First-principles data

crystal & symmetry & case & theory & remark & result \\
\hline
tantalum carbide Ta₆C₅ & C2/m & +2% biaxial strain in the (001) plane & PBEsol & without LO-TO splitting & highest optical phonon frequency at Γ 730 cm⁻¹ \\
Ga₂B₂AsBi₃ & C2 & - & PET-OMAD-S (machine-learned potential) & - & K_0 61 GPa \\